(11-20)-oriented rhombohedral CaScSe2 surface (#166), 3.9 Å thick layer by LDA => E_vac − E_F 3.0 eV
(11-20)-oriented trigonal Hf3Co2NiSi3 surface (#156), 3.9 Å thick layer by GGA-PBEsol => E_vac − E_F 3.6 eV
(100)-oriented tetragonal ScFeGe surface (#139), 7.8 Å thick layer by GGA-PBEsol => E_vac − E_F 4.1 eV
(110)-oriented tetragonal CoCu3Al4 surface (#123), 10.3 Å thick layer by GGA-PBEsol => E_vac − E_F 4.7 eV
(11-20)-oriented trigonal VWTaC3 surface (#156), 9.2 Å thick layer by HISS+SOC => E_vac − E_F 4.2 eV
(100)-oriented tetragonal CaRuCuSi2 surface (#119), 9.9 Å thick layer by r2SCAN+SOC => E_vac − E_F 4.0 eV
(110)-oriented tetragonal CoPt4 surface (#87), 8.6 Å thick layer by HSE (remark: doubtful) => E_vac − E_F 5.3 eV
Hf4VC5, (001) film, about 11 Å thick ({100} on the underlying cubic axes), with Si for the outermost C by mBEEF => E_vac − E_F 4.5 eV
Ta3Al, (010)-oriented slab, about 10 Å thick, orientation given in the ordered crystal's axes, with indium in place of the outermost aluminum by HSE12 => E_vac − E_F 4.8 eV
MgLa2P2, (100) film, about 12 Å thick (on the ordered crystal's own axes), with Y for the outermost La by r²SCAN => E_vac − E_F 2.9 eV
Hf4MnFe3 (P4/mmm), (110) surface, 4.4 Å film by GGA-PBEsol => E_vac − E_F 4.0 eV
(111)-oriented cubic Co3Ni surface (#221), 8.0 Å thick layer by r²SCAN => E_vac − E_F 4.9 eV
(110)-oriented tetragonal Sc2NiIn surface (#123), 9.0 Å thick layer by GGA-PBEsol => E_vac − E_F 3.8 eV
ZrTi2Se6, neutral Se vacancy (next to 1 Ti and 2 Zr) in a sheet, 27-atom cell by r²SCAN => E_vac − E_F 5.1 eV
CoTeS, P substituting for S in a sheet, 1 in 12 by GGA-PBEsol (remark: doubtful) => E_vac − E_F 4.4 eV
WPt5 (Cmmm), (010) surface, 5.9 Å film by HSE12s => E_vac − E_F 5.0 eV